Hf1 Se1 Te1, nanosheet, -1% biaxial strain in its plane; DFT-PBEsol; WF 4.82 eV
Hg2 Mg1 S2 Se1 (space group P3m1, trigonal); SevenNet-0 (machine-learned potential); C44 10.26 GPa
As1 Bi1 Pb2 S6 (space group C2/m, monoclinic); PET-OMat-S (machine-learned potential) (remark: without LO-TO splitting); highest-frequency Γ mode without LO–TO splitting 264 1/cm
theta-CuGa2 (space group P4/mmm); DFT-r2SCAN; density of electronic states g(E) within roughly 0.2 eV on either side of the Fermi level 0.250 states/eV per atom; Fermi-surface average of vF 11.64 10⁵ m/s
Ag3 As1 O4 (space group P4̄3n, cubic); DFT-r2SCAN; density of electronic states g(E) within roughly 0.4 eV on either side of the Fermi level 0.249 states/eV per atom
Cr2 F2 Ge1 O4 (space group Pnma, orthorhombic), on the lattice of V2GeO4F2; DFT-r2SCAN; average nearest-neighbor distance 1.839 angstrom; Cr-site bond length averaged over the 6 nearest neighbours 1.966 angstrom
TiO₂ (titanium oxide) (space group P3₂21, trigonal); GW (G0W0 from PBE); theoretical electronic band gap 5.61 eV; vs experiment: TiO2 (anatase, I41/amd): band gap 3.15 eV
C1 Hf1 N1 Zr1 (space group R3m, rhombohedral), -1.2% biaxial strain in the (10-10) plane; DFT-PBE; density of electronic states g(E) within roughly 0.2 eV on either side of the Fermi level 0.233 states/eV per atom; Fermi-surface average of vF 8.736 10⁵ m/s
VMnFe4 (space group P-6m2); MACE-MPA-0 (machine-learned potential); lowest ω_opt(Γ) (< 0 if imaginary) 39.46 1/cm
TiSiO4 (space group P2), -3.6% uniaxial strain along [010]; DFT-r2SCAN; cell parameter a 5.270 angstrom; b lattice parameter 9.115 angstrom; c 5.892 angstrom; mass per unit volume 2.464 g/cm³; average nearest-neighbor distance 1.683 angstrom; shortest bond length from O to its first coordination sphere 1.613 angstrom
CdI2-type MgI₂, +1.6% biaxial strain in the (0001) plane; optB88-vdW; ΔE vs. the undeformed cell 3.220 meV atom⁻¹; average of the two in-plane principal stresses (tension taken as positive) 0.870 GPa
Sn5C4Ge (space group R3m); DFT (LDA); density of electronic states g(E) within roughly 0.2 eV on either side of the Fermi level 0.187 states/eV per atom
Ge3N4 (space group I-43d); DFT-PBE (remark: doubtful); ΔHf 0.07 eV/atom; vs experiment: Ge3N4 (phase not stated): formation enthalpy -15.1 kcal/mol (298 K)
ordered Mg₀.₅Cd₀.₅S (space group P3m1, trigonal), +1% uniaxial strain along [1-100]; PBE+D2; theoretical minimum direct band gap 1.886 eV
ordered Ba₀.₅Sr₀.₅Hf₀.₅Zr₀.₅O₃ (space group P2/m, monoclinic), at 6 GPa; SCAN; atomic volume 13.7 A^3/atom
NaLi3Se2 (space group Cmme); DFT-PBE; CBM effective mass 0.59 m_e